{"formula": "Be3WN4", "sg": "Pmn21, orthorhombic", "xc": "r2SCAN", "net spin moment [Bohr magnetons per atom]": 0.00}